Pt3Ga intermetallic, (101) slab, about 9 Å thick, with Pd for the outermost Pt | EV93 | work function: 4.22 eV
ScPd6Ga2 intermetallic [C2/m], (010)-oriented surface, 9.0 Å film | r2SCAN+SOC | work function: 4.46 eV
Y3NiSn5 intermetallic [P-62m], (10-10)-oriented surface, 19.9 Å film | HSE06 | work function: 3.32 eV
Mg3Y3AuCu2 intermetallic [P-62m], (10-10)-oriented surface, 6.4 Å film | r²SCAN | work function: 2.97 eV
W3MoCr2 [P4/mmm], (110) surface, 8.6 Å film | LDA | work function: 5.04 eV
CoPt2Ni2Si4 (cobalt platinum nickel silicide) [P3m1], (11-20)-oriented surface, 3.9 Å film | r²SCAN | work function: 4.78 eV
Ti4NbGa3 intermetallic [I4/mmm], (100)-oriented surface, 10.9 Å film | PBEsol | work function: 4.53 eV
NiCu2Al2, (010) film, about 7 Å thick ({001} on the underlying tetragonal axes), with Sn for the outermost Al | PBEsol | work function: 4.44 eV
La8Ir3 [R-3], (0001) surface, 12.2 Å film | BLYP | work function: 1.25 eV
Ta2VFe intermetallic [P4/mmm], (110)-oriented surface, 8.7 Å film | LDA (remark: doubtful) | work function: 4.79 eV
FeCoNi4 intermetallic [Pmm2], (110)-oriented surface, 8.0 Å film | HSE06 (remark: doubtful) | work function: 4.46 eV
Rh2NiGa3 [P4/mmm], (110) surface, 8.5 Å film | HSE06 | work function: 4.77 eV